Crystal & Space group & Theory & Result \\
\hline
triclinic Pd$_2$AlGaTe$_8$ & P$\bar{1}$, No. 2 & r²SCAN & E$_f$ -0.28 eV per atom \\
trigonal YHfZr & P3m1, No. 156 & r²SCAN & lowest zone-center optical phonon frequency (negative if imaginary) 54.67 cm^-1 \\